HSE06 hybrid DFT predicts that a carbon dangling bond with three silicon back bonds near the interface between SiO₂ and the polar surfaces of 4H-SiC (0.8 Å into the 4H-SiC from interface 2, the C face, (000-1), of 4H-SiC against SiO2, total charge +1, reaction: among the atoms of C-H + H on an anion, a step that breaks O-H and forms C-H) (remark: one path at one site in one model; the reactants have a lower arrangement; this method missed its lab check) has an E_FS − E_IS of 0.97 eV.
HSE06 hybrid DFT predicts that a normal Si-O bond in the near-interface region of SiO₂ on Si-strained Si₀.₅Ge₀.₅(001) (0.8 Å into the amorphous SiO2 from interface 1, total charge 0, reaction: among the atoms of Si-O + H2O, a step that breaks O-H and forms Si-O, Si-O and O-H) (remark: one path at one site in one model; not checked against measurements) has an E_FS − E_IS of 1.32 eV.